crystal; case; method; remark; result
Si vacancy on the Si-terminated (011) surface of MnP-type IrSi; unreconstructed, termination with the lowest surface energy; RPBE; "the same calculation in r2SCAN missed its lab check on pure metals' adatoms; the perfect crystal would probably distort at 0 K; a lower path may exist; the crystal distorts easily, so it may depend on the cell; may not be converged with the cell's size"; activation energy of diffusion, formation plus migration (along [100], stoichiometric crystal at 300 °C) 3.35 eV
Si vacancy on Si-terminated fluorite NiSi2(111); unreconstructed, termination with the lowest surface energy; DFT (r2SCAN); "this method missed its lab check on pure metals' adatoms; which defect holds an off-stoichiometry is unsure; this ideal face wouldn't be stable in equilibrium"; activation energy of diffusion, formation plus migration (stoichiometric crystal at 300 °C) 2.02 eV
the Ca vacancy on Ca/Si-terminated CrB-type CaSi(001); ideal cut; DFT (r2SCAN); "this method missed its lab check on pure metals' adatoms; its lowest form is Si vacancy plus Si on Ca's site; may not be converged with the cell's size; this ideal face wouldn't be stable in equilibrium; uses lower magnetic states in which it wasn't relaxed"; activation energy of diffusion, formation plus migration (along [100], stoichiometric crystal at 300 °C) 2.76 eV